DFT results

La40O60 glass (at.%), Ge_La, mean over sites
functional: DFT-HSE06
remark: this method missed its lab check; a learned potential made the glass
vertical level above valence band (charge 0 to +1): 0.75 eV
vertical level below conduction band (charge 0 to +1): 4.00 eV
vertical level above valence band (charge 0 to -1): 3.67 eV
vertical level below conduction band (charge 0 to -1): 1.08 eV
vertical level above valence band (charge -1 to 0): 0.69 eV
vertical level below conduction band (charge -1 to 0): 4.05 eV